First-principles data

| formula | system | functional | remark | result |
|---|---|---|---|---|
| pristine W(110) | triisobutylaluminium adsorbed on a full inhibitor layer of (dimethylamino)trimethylsilane (bound by SiMe3(NMe2) → SiC5H14N* + ½ H2; 2.0 per nm²), less one molecule per cell,, 1.48 nm² cell | r2SCAN+rVV10 | - | shortest distance from the molecule's Al to the surface's W 2.75 Å; height of the precursor's Al above the undisturbed layer's top heavy atom -2.5 Å |
| TiN(111), with a full layer of O in the places of the next N, and H on one O in three | reaction Ru(cymene)(chd) → Ru(cymene)* + chd (with further changes of bonds; Ru(cymene)(chd) = (1,3-cyclohexadiene)(p-cymene)ruthenium), 0.93 nm² cell | RPBE//r2SCAN+rVV10 | not checked against measurements; other bonds change too | reaction energy (from the separated reactants to the adsorbed products) 2.03 eV; reaction energy (from the separated reactants to the separated products) 1.78 eV; desorption energy of the gaseous product -0.25 eV |